Computed values

PBEsol ΔSCF on r²SCAN+rVV10 geometries gives a C atom (in C8H20N2Si; bonded to 3 H and C; 4.0 Å above the adsorbate-free surface's top heavy atom; one of 2 alike) of reacted SiH2(NEt2)2 (split into C8H21N2Si (on Mo) and H (on Mo)) on bare (110)-oriented molybdenum surface (coverage 0.65 per nm²) (remark: not checked against measurements; other products may be lower) a core-level C 1s binding-energy shift (relative to C bonded to 3 H and C in gaseous SiH2(NEt2)2, after adding the adsorbate-free surface's work function) of -0.88 eV.
HSE06 ΔSCF on r²SCAN+rVV10 geometries predicts that a C atom (in a molecule with no bond to the surface; bonded to 2 O and C) of intact adsorbed acetic acid on SiO2(0001) (α-quartz, 9.7 geminal silanols/nm²) (coverage 0.70 per nm²) (remark: not checked against measurements; less sure, as electrons probably drifted into a level that the hole pulls down) has a chemical shift ΔEb of the carbon 1s binding energy relative to carbon bonded to 2 oxygen atoms and to carbon in AcOH vapour of 0.39 eV.
PBEsol ΔSCF on r²SCAN+rVV10 geometries predicts that a C atom (bonded to 2 H, C and Zn, and to Al of the surface) of intact adsorbed ZnEt2 on pristine surface of amorphous Al2O3 (coverage 0.90 per nm²) (remark: not checked against measurements; one small patch, and a learned potential made the glass; at best metastable, as a reacted form is lower; a bond of the surface opens) has a C 1s CLS relative to C bonded to 2 H, C and Zn in gas-phase DEZ of 0.23 eV.
PBEsol ΔSCF on r²SCAN+rVV10 geometries gives a C atom (in C2H5Zn; bonded to 3 H and C) of the adsorbed product of the step C-H* + ZnEt2 → C-ZnEt* + C2H6 on monolayer-H-terminated diamond(111) (one H per top C) (coverage 1.14 per nm²) (remark: not checked against measurements; the product may have lower forms) a C 1s binding energy shift vs. C bonded to 3 H and C in gas-phase DEZ of -1.36 eV.
r²SCAN ΔSCF on r²SCAN+rVV10 geometries gives a C atom (in C5HF6O2; bonded to 3 F and C; one of 2 alike) of reacted hexafluoroacetylacetone (enol) (split into C5HF6O2 (on Hf) and H (on O)) on hydroxylated m-HfO2(-111) with 2.3 terminal OH, 2.3 bridging OH and 2.3 H2O per nm² (coverage 0.76 per nm²) (remark: not checked against measurements; other products may be lower) a C 1s BE shift relative to the free Hhfac molecule (C bonded to 3 F and C), 2-atom average of -1.57 eV, an initial-state part of the C 1s shift (relative to C bonded to 3 F and C in gaseous Hhfac, a mean over 2 such atoms) of -0.56 eV and a final-state (screening) part of the C 1s shift (relative to C bonded to 3 F and C in gaseous Hhfac, a mean over 2 such atoms) of -1.01 eV.
r²SCAN ΔSCF on r²SCAN+rVV10 geometries gives a C atom (in C6H18N3Sn; bonded to 3 H and N; one of 6 alike) of the adsorbed product of the step O-H* + Sn(NMe2)4 → O-Sn(NMe2)3* + HNMe2 on hydroxylated wurtzite ZnO(10-10), with 3.0 terminal OH, 3.0 bridging OH and 3.0 H2O per nm² (coverage 0.75 per nm²) (remark: not checked against measurements; the product may have lower forms) a ΔEB(C 1s) vs. gas-phase Sn[N(CH3)2]4 (C bonded to 3 H and N) of -0.75 eV, a ΔBE_initial(C 1s) vs. C bonded to 3 H and N in Sn(NMe2)4(g) of -0.04 eV and a ΔEFS(C 1s) relative to C bonded to 3 H and N in gaseous Sn(NMe2)4 of -0.71 eV.
PBEsol ΔSCF on r²SCAN+rVV10 geometries predicts that a C atom (bonded to 3 H and N; C-N 1.44 Å; one of 6 alike) of intact adsorbed Zr(NMe2)4 on (2×1)-reconstructed Si(100) surface with each dimer atom capped by one F (coverage 0.85 per nm²) (remark: not checked against measurements; at best metastable, as a reacted form is lower) has a C 1s core-level binding-energy shift relative to C bonded to 3 H and N in gaseous Zr(NMe2)4, averaged over 8 such atoms of 0.62 eV.
PBEsol ΔSCF on r²SCAN geometries predicts that Sc on Si's site next to interstitial C in 4H-SiC (space group P63mc) (4H polytype, charge -1, on the Si site with 4 C at 1.88 to 1.89 Å and the C site with 4 Si at 1.89 Å, atom: C with 1 C at 1.35 Å, 1 Si at 1.72 Å and 1 Sc at 2.10 Å, part of the defect) (remark: such values missed their lab check; less sure, as charge may have moved towards the hole) has a C 1s BE shift referenced to the mean over C sites in the pristine host of -0.45 eV.
PBEsol ΔSCF on r²SCAN+rVV10 geometries gives a C atom (in C5H16NSi2; bonded to 3 H and Si; one of 5 alike) of reacted SiMe3(NHSiMe3) (split into C5H16NSi2 (on Co) and CH3 (on Co)) on bare (0001)-oriented cobalt surface (coverage 0.68 per nm²) (remark: not checked against measurements; other products may be lower) a core-level C 1s binding-energy shift (relative to C bonded to 3 H and Si in gaseous SiMe3(NHSiMe3), after adding the adsorbate-free surface's work function) of -0.81 eV.
r²SCAN ΔSCF on r²SCAN+rVV10 geometries predicts that a C atom (in C2H10HfN3; bonded to 3 H and N; one of 2 alike) of the adsorbed product of the step N-Hf(NH2)(NMe2)2* + NH3 → N-Hf(NH2)2(NMe2)* + HNMe2 (earlier: Hf(NMe2)4 binds at N-H and loses NMe2 as HNMe2, then NH3 replaces the grafted group's NMe2 with NH2, releasing HNMe2) on (0001)-oriented β-Si3N4 with surface concentrations of 6.0 × 10¹⁴ NH2/cm² and 6.0 × 10¹⁴ NH/cm² (coverage 0.67 per nm²) (remark: not checked against measurements; the product may have lower forms) has a carbon 1s core-electron binding-energy shift relative to C bonded to 3 H and N in gaseous Hf(NMe2)4, averaged over 8 such atoms of -1.78 eV, an initial-state part of the C 1s shift relative to C bonded to 3 H and N in gaseous Hf(NMe2)4, a mean over 8 such atoms of -0.92 eV and a relaxation part of the C 1s core-level binding-energy shift relative to C with 3 H and N neighbors in isolated gas-phase tetrakis(dimethylamino)hafnium, averaged over 8 such atoms of -0.86 eV.
r²SCAN ΔSCF on r²SCAN+rVV10 geometries predicts that a C atom (in C2H5O; bonded to 3 H and C) of the adsorbed product of the step OH* + EtOH → OEt* + H2O on (001)-oriented anatase TiO2 after surface hydroxylation (4.7 × 10¹⁴ terminal OH groups/cm²) (coverage 0.78 per nm²) (remark: not checked against measurements; the real surface's full reconstruction is left out; the product may have lower forms) has a ΔBE C 1s (ref. C bonded to 3 H and C in gas-phase EtOH) of -0.67 eV, an initial-state part of the C 1s shift (relative to C bonded to 3 H and C in gaseous EtOH) of 0.67 eV and a final-state (screening) part of the C 1s shift (relative to C bonded to 3 H and C in gaseous EtOH) of -1.34 eV.
HSE06 ΔSCF on r²SCAN+rVV10 geometries gives a C atom (in C2H5; bonded to 3 H and C; 2.4 Å above the adsorbate-free surface's top heavy atom) of reacted AlEt3 (split into C2H5Al (on Ga and N) and 2 × C2H5 (on Ga)) on clean GaN(10-10) slab (coverage 1.01 per nm²) (remark: not checked against measurements; other products may be lower) a C 1s XPS chemical shift vs. C bonded to 3 H and one C in gaseous triethylaluminium of -0.90 eV.
PBEsol ΔSCF on r²SCAN+rVV10 geometries gives a C atom (bonded to 2 C and Co, and to Ir of the surface) of intact adsorbed dicobalt hexacarbonyl tert-butylacetylene on bare Ir(111) (coverage 0.63 per nm²) (remark: not checked against measurements; partly dissociated, with a bond stretched by over 18%; at best metastable, as a reacted form is lower) a core-level C 1s binding-energy shift (relative to C bonded to 2 C and 2 Co in gaseous CCTBA, after adding the adsorbate-free surface's work function) of -1.01 eV.
PBEsol ΔSCF on HSE06 geometries predicts that a C atom (bonded to 1 H at 1.11 Å and 3 Si at 1.87 to 1.93 Å; bonded to the added H; 0.9 Å into the 4H-SiC from the interface at the Si face (0001) of 4H-SiC) at interstitial H (charge +1; 2.0 Å into the 4H-SiC from the interface at the Si face (0001) of 4H-SiC) in a stack of nitrided SiO2 film on the polar 4H-SiC surfaces (remark: atoms' shifts narrowly missed their lab check; one small model of the interface) has a C 1s CLS vs. the same atom with the defect absent of 0.72 eV, a ΔEB^initial(C 1s) vs. the same atom without the defect of 0.65 eV and a C 1s ΔBE, final-state part (with defect minus without, same atom) of 0.07 eV.
r²SCAN ΔSCF predicts that a nearest-neighbor Ga(As)–C(As) pair in zinc-blende GaAs (space group F-43m) (charge +1, atom: C with 4 Ga at 2.00 to 2.05 Å, part of the defect) (remark: such values missed their lab check; the ground state's spin is unsure; one k-point can split like atoms by about 0.3 eV) has a ΔEB(C 1s) relative to C_As (q = -1) of 0.33 eV, a C 1s BE shift due to initial-state effects, relative to the C-on-As defect at q = -1 of 0.36 eV and a final-state component of the C 1s CLS (vs. C_As with q = -1) of -0.03 eV.
HSE06 ΔSCF on r²SCAN+rVV10 geometries predicts that a C atom (in CH3Al; bonded to 3 H and Al) of the adsorbed product of the step O-H* + O-AlMe2* → (O)2AlMe* + CH4 (earlier: AlMe3 monomer binds at O-H and loses Me as CH4) on non-crystalline Ta2O5 carrying 4.7 OH per nm² of surface (coverage 0.79 per nm²) (remark: not checked against measurements; one small patch, and a learned potential made the glass; the surface is metastable, as it has a lower form; the product may have lower forms) has a C 1s BE shift from the vapor-phase AlMe3 value for C with bonds to 3 H and Al of -1.22 eV.
r²SCAN ΔSCF on r²SCAN+rVV10 geometries gives a C atom (bonded to H and 2 C, and to 3 W of the surface) of intact adsorbed ZrCp(NMe2)3 on bare (110)-oriented tungsten surface (coverage 0.88 per nm²) (remark: not checked against measurements; partly dissociated, with a bond stretched by over 18%) a core-level C 1s binding-energy shift (relative to C bonded to H, 2 C and Zr in gaseous ZrCp(NMe2)3, after adding the adsorbate-free surface's work function) of -0.23 eV, an initial-state part of the C 1s shift (relative to C bonded to H, 2 C and Zr in gaseous ZrCp(NMe2)3, after adding the adsorbate-free surface's work function) of 2.44 eV and a final-state (screening) part of the C 1s shift (relative to C bonded to H, 2 C and Zr in gaseous ZrCp(NMe2)3, after adding the adsorbate-free surface's work function) of -2.67 eV.
RPBE ΔSCF on r²SCAN+rVV10 geometries predicts that a C atom (bonded to 3 H and Si; one of 3 alike) of intact adsorbed SiMe3(OH) on pristine NiSi(010) in the Pnma setting with b as the smallest lattice parameter (coverage 0.89 per nm²) (remark: not checked against measurements; the thin slab distorts; the surface is metastable, as it has a lower form; the hole is probably overscreened in this small cell) has a core-level C 1s binding-energy shift (relative to C bonded to 3 H and Si in gaseous SiMe3(OH), after adding the adsorbate-free surface's work function) of -0.52 eV.
RPBE ΔSCF on r²SCAN+rVV10 geometries gives a C atom (bonded to 3 H and Si, and to Ta of the surface) of intact adsorbed SiMe3(NHSiMe3) on bare Ta(110) (coverage 0.81 per nm²) (remark: not checked against measurements) a core-level C 1s binding-energy shift (relative to C bonded to 3 H and Si in gaseous SiMe3(NHSiMe3), after adding the adsorbate-free surface's work function) of -0.82 eV.
HSE06 ΔSCF on r²SCAN+rVV10 geometries gives a C atom (bonded to 3 H and C; one of 2 alike) of intact adsorbed acetylacetone (enol) on clean InP(110) slab (coverage 0.68 per nm²) (remark: not checked against measurements) a C 1s binding energy shift referenced to gas-phase 2,4-pentanedione (C bonded to 3 H and C), mean over 2 such atoms of -0.60 eV.
r²SCAN ΔSCF on r²SCAN+rVV10 geometries gives a C atom (in C12H29N3Ta; bonded to 3 H and C; one of 7 alike) of the adsorbed product of the step O-H* + Ta(NtBu)(NEt2)3 → O-Ta(NtBu)(NEt2)2* + HNEt2 on ZrO2(-111) (monoclinic, hydroxylated, bridging OH at 4.5 nm⁻²) (coverage 0.75 per nm²) (remark: not checked against measurements; the product may have lower forms) a core-level C 1s binding-energy shift (relative to C bonded to 3 H and C in gaseous Ta(NtBu)(NEt2)3, C-C 1.53 Å) of -0.41 eV, an initial-state part of the C 1s shift (relative to C bonded to 3 H and C in gaseous Ta(NtBu)(NEt2)3, C-C 1.53 Å) of 0.50 eV and a final-state (screening) part of the C 1s shift (relative to C bonded to 3 H and C in gaseous Ta(NtBu)(NEt2)3, C-C 1.53 Å) of -0.91 eV.
PBEsol ΔSCF on r²SCAN+rVV10 geometries gives a C atom (bonded to 3 H and F) of intact adsorbed CH3F on bare TiSi2 (001) substrate (C54 phase) (coverage 0.64 per nm²) (remark: not checked against measurements; the thin slab distorts; the surface is metastable, as it has a lower form) a ΔBE(C 1s) vs. C bonded to 3 H and F in CH3F(g) (adsorbate-free surface work function added) of -2.40 eV.
PBEsol ΔSCF on r²SCAN+rVV10 geometries gives a C atom (in C6H5CoO; bonded to O and Co) of the adsorbed product of the step CoCp(CO)2 → Co(C5H5)(CO)* + CO* on bare (111)-oriented aluminum surface (coverage 0.91 per nm²) (remark: not checked against measurements; the product may have lower forms) a C 1s binding energy plus the adsorbate-free surface's work function, minus the 1s binding energy of C bonded to O and Co in gas-phase CoCp(CO)2 of -2.34 eV.
PBEsol ΔSCF on r²SCAN+rVV10 geometries gives a C atom (in CO; bonded to O, and to 4 Cu of the surface) of the adsorbed product of the step CoCp(CO)2 → Co(C5H5)(CO)* + CO* on bare (100)-oriented copper surface (coverage 0.99 per nm²) (remark: not checked against measurements; the product may have lower forms) a C 1s binding energy plus the adsorbate-free surface's work function, minus the 1s binding energy of C bonded to O and Co in gas-phase CoCp(CO)2 of -2.51 eV.
HSE06 ΔSCF on r²SCAN geometries gives a nearest-neighbor La(Zr)–C(O) pair in HfZrO4 (space group Pc) (polar orthorhombic phase, Hf and Zr in alternate (001) planes, charge +1, on the O site with 2 Hf at 2.13 to 2.25 Å and 2 Zr at 2.13 to 2.26 Å, atom: C with 2 O at 1.50 to 1.52 Å, 2 Hf at 2.15 to 2.38 Å, 1 Zr at 2.47 Å and 1 La at 2.76 Å, part of the defect) (remark: such values missed their lab check) a ΔEB(C 1s) relative to C_O (q = -2) of 5.79 eV.
PBEsol ΔSCF on r²SCAN+rVV10 geometries gives a C atom (in C5H7O2; bonded to H and 2 C) of reacted acetylacetone (enol) (split into C5H7O2 (on Y) and H (on O)) on C-type (bixbyite) Y2O3(111) without adsorbates (coverage 0.52 per nm²) (remark: not checked against measurements; other products may be lower) a C 1s BE shift (ref. C bound to H and 2 C in Hacac vapor) of -0.82 eV.
PBEsol ΔSCF on r²SCAN+rVV10 geometries gives a C atom (in C5H2F5O2; bonded to 2 C and O; one of 2 alike) of reacted hexafluoroacetylacetone (enol) (split into C5H2F5O2 (on Ti) and F (on Ti)) on bare TiN(100) (coverage 0.86 per nm²) (remark: not checked against measurements; other products may be lower) a core-level C 1s binding-energy shift (relative to C bonded to O and 2 C in gaseous Hhfac, a mean over 2 such atoms, after adding the adsorbate-free surface's work function) of -4.44 eV.
PBEsol ΔSCF on r²SCAN+rVV10 geometries gives a C atom (in C5H7O; bonded to 2 C, and to 3 Ti of the surface) of reacted acetylacetone (enol) (split into C5H7O (on Ti), O (on Ti) and H (on Ti)) on bare Ti(0001) (coverage 0.84 per nm²) (remark: not checked against measurements; other products may be lower) a core-level C 1s binding-energy shift (relative to C bonded to O and 2 C in gaseous Hacac, 1.25, 1.43 and 1.50 Å from its heavy neighbours, after adding the adsorbate-free surface's work function) of -4.53 eV.
RPBE ΔSCF on r²SCAN+rVV10 geometries predicts that a C atom (bonded to 2 H, C and Ru, and to Ru of the surface) of intact adsorbed (2,4-dimethylpentadienyl)(ethylcyclopentadienyl)ruthenium on clean RuAl(110) slab (coverage 1.00 per nm²) (remark: not checked against measurements; partly dissociated, with a bond stretched by over 18%) has a core-level C 1s binding-energy shift (relative to C bonded to 2 H, C and Ru in gaseous Ru(EtCp)(dmpd), after adding the adsorbate-free surface's work function) of -0.15 eV.
PBEsol ΔSCF on r²SCAN+rVV10 geometries predicts that a C atom (bonded to 2 H and 2 C; one of 2 alike) of intact adsorbed BuPO3H2 on bare (0001)-oriented ruthenium surface (coverage 0.63 per nm²) (remark: not checked against measurements) has a core-level C 1s binding-energy shift (relative to C bonded to 2 H and 2 C in gaseous BuPO3H2, a mean over 2 such atoms, after adding the adsorbate-free surface's work function) of -1.23 eV.
PBEsol ΔSCF on r²SCAN+rVV10 geometries gives a C atom (in C9H15Pt; bonded to 3 H and Pt; 4.4 Å above the adsorbate-free surface's top heavy atom; one of 2 alike) of the adsorbed product of the step Pt(MeCp)Me3 → C9H15Pt* + H* (Pt(MeCp)Me3 dissociates at a C-H bond of the ring's methyl) on (2×2)-O_fcc/Pt(111) at θ_O = 0.25 (coverage 0.94 per nm²) (remark: not checked against measurements; the program warned about the relaxation's electronic state; the product may have lower forms; a charge-transfer final state, so the main line may lie higher) a C 1s XPS chemical shift vs. C bonded to 3 H and Pt in gas-phase (MeCp)PtMe3 (adsorbate-free surface work function added) of 0.19 eV.
HSE06 ΔSCF on r²SCAN+rVV10 geometries gives a C atom (bonded to H and 2 C, and to Ge of the surface) of intact adsorbed Pt(MeCp)Me3 on bare Ge(100), with buckled dimers (p(2×2)) (coverage 0.78 per nm²) (remark: not checked against measurements; partly dissociated, with a bond stretched by over 18%; at best metastable, as a reacted form is lower) a core-level C 1s binding-energy shift (relative to C bonded to H, 2 C and Pt in gaseous Pt(MeCp)Me3, 1.41, 1.43 and 2.33 Å from its heavy neighbours) of -1.12 eV.